Calculated properties

Within GGA-PBEsol, Mo2AlNi (Cmmm, orthorhombic) (remark: doubtful) is found to have a density of states within about 0.2 eV of the Fermi level of 0.753 states/eV per atom.
Within HSE06 hybrid DFT, SiGe (P63/mmc) is found to have a density of states within about 0.2 eV of the Fermi level of 0.294 states/eV per atom and a mean Fermi velocity of 13.68 10⁵ m/s.
Within DFT-LDA, TiPt2S2Se4 (P3m1, trigonal) (at 1 GPa) is found to have a density of states within about 0.2 eV of the Fermi level of 0.293 states/eV per atom.
RbAuS (P-6m2, hexagonal) (on the lattice of RbAgS) was studied in MS2, where its density of states within about 0.2 eV of the Fermi level equals 0.067 states/eV per atom.